First-principles data

a-InGaZnO$_{4}$ obtained at a quenching rate of 270 K ps⁻¹, O atom (bonded to 1 In, 1 Ga and 2 Zn; 2.65 Å from the defect) at an O vacancy (charge 0; the missing O was bonded to 1 Ga and 2 Zn; nearest metals Ga at 1.5 Å, Zn at 1.7 Å, Zn at 1.9 Å, Ga at 2.7 Å and Ga at 2.7 Å) by r²SCAN (remark: not checked against measurements; a learned potential made the glass; includes a lasting rearrangement of the glass; with the core hole its sign may differ) => O 1s binding energy shift in the initial-state approximation, relative to the O mean in the pristine film 0.42 eV, O 1s binding energy shift in the initial-state approximation, relative to the same atom without the defect -0.04 eV
amorphous In-Ga-Zn-O (In:Ga:Zn = 10:1:1), O atom (bonded to 3 In and 1 Ga; 3.32 Å from the defect) at an O vacancy (charge +2; the missing O was bonded to 2 In and 1 Ga; nearest metals In at 2.0 Å, In at 2.2 Å, Ga at 2.3 Å, In at 3.6 Å and Zn at 3.8 Å) by r²SCAN (remark: not checked against measurements; a learned potential made the glass; includes a lasting rearrangement of the glass; without the cell's charged background, about 0.2 eV higher per unit of positive charge; with the core hole its sign may differ) => O 1s binding energy shift in the initial-state approximation, relative to the O mean in the pristine film 0.18 eV, O 1s binding energy shift in the initial-state approximation, relative to the same atom without the defect -0.22 eV
amorphous In-Ga-Zn-O (In:Ga:Zn = 4:2:3), O atom (bonded to 4 In; 2.34 Å from the defect) at an O vacancy holding one H (charge -1; as H on metal; the missing O was bonded to 2 In and 1 Zn; nearest metals In at 1.7 Å, In at 2.1 Å, Zn at 2.1 Å, In at 3.4 Å and In at 3.5 Å) by r²SCAN (remark: not checked against measurements; a learned potential made the glass; metals trap two of the electrons, and in HSE06 such forms are almost never as stable as charge +1; without the cell's charged background, about 0.2 eV higher per unit of positive charge; with the core hole its sign may differ) => O 1s binding energy shift in the initial-state approximation, relative to the O mean in the pristine film 0.29 eV, O 1s binding energy shift in the initial-state approximation, relative to the same atom without the defect -0.15 eV
amorphous In-Ga-Zn oxide (In:Ga:Zn = 1:1:2), O atom (neighbours Ga at 1.83 Å (which has 4 O), Zn at 1.87 Å (4 O), Zn at 1.93 Å (4 O)), defect-free, quenched sample 4 by r²SCAN (remark: not checked against measurements; a learned potential made the glass) => O 1s binding energy shift in the initial-state approximation, relative to the O mean in the pristine film -0.08 eV
amorphous In-Zn-O with In:Zn = 1:1, O atom (bonded to 1 In and 3 Zn; 3.09 Å from the defect) at an O vacancy holding one H (charge +1; as H on metal; the missing O was bonded to 4 In; nearest metals In at 2.1 Å, In at 2.2 Å, In at 2.8 Å, Zn at 3.2 Å and In at 3.2 Å) by r²SCAN (remark: not checked against measurements; a learned potential made the glass; includes a lasting rearrangement of the glass; without the cell's charged background, about 0.2 eV higher per unit of positive charge; with the core hole its sign may differ) => O 1s binding energy shift in the initial-state approximation, relative to the O mean in the pristine film -0.01 eV, O 1s binding energy shift in the initial-state approximation, relative to the same atom without the defect -0.13 eV
amorphous In-Ga oxide (In:Ga = 1:1), O atom (bonded to 1 In and 3 Ga; 2.54 Å from the defect) at an O vacancy holding one H (charge -1; as H on metal; the missing O was bonded to 3 In and 1 Ga; nearest metals Ga at 1.7 Å, In at 1.8 Å, In at 2.5 Å, Ga at 3.6 Å and Ga at 3.7 Å) by r²SCAN (remark: not checked against measurements; a learned potential made the glass; metals trap two of the electrons, and in HSE06 such forms are almost never as stable as charge +1; without the cell's charged background, about 0.2 eV higher per unit of positive charge; with the core hole its sign may differ) => O 1s binding energy shift in the initial-state approximation, relative to the O mean in the pristine film 0.36 eV, O 1s binding energy shift in the initial-state approximation, relative to the same atom without the defect 0.14 eV
amorphous In-Ga-Zn oxide (In:Ga:Zn = 3:1:2), O atom (bonded to 1 In and 2 Ga; 2.52 Å from the defect) at interstitial H (charge +1; as a hydroxyl; nearest metals Ga at 2.7 Å, In at 2.8 Å, In at 2.8 Å, In at 2.8 Å and Zn at 2.9 Å) by r²SCAN (remark: not checked against measurements; a learned potential made the glass; includes a lasting rearrangement of the glass; without the cell's charged background, about 0.2 eV higher per unit of positive charge; with the core hole its sign may differ) => O 1s binding energy shift in the initial-state approximation, relative to the O mean in the pristine film 0.56 eV, O 1s binding energy shift in the initial-state approximation, relative to the same atom without the defect -0.02 eV
amorphous In-Ga-Zn-O (In:Ga:Zn = 1:3:2), O atom (bonded to 1 In, 1 Ga and 1 Zn; 2.95 Å from the defect) (the higher in shift of 2 such) at an O vacancy holding one H (charge +1; as H on metal; the missing O was bonded to 2 In, 1 Ga and 1 Zn; nearest metals Ga at 1.7 Å, In at 2.1 Å, In at 2.6 Å, Zn at 2.6 Å and Ga at 3.7 Å) by r²SCAN (remark: not checked against measurements; a learned potential made the glass; without the cell's charged background, about 0.2 eV higher per unit of positive charge; with the core hole its sign may differ) => O 1s binding energy shift in the initial-state approximation, relative to the O mean in the pristine film 0.15 eV, O 1s binding energy shift in the initial-state approximation, relative to the same atom without the defect 0.14 eV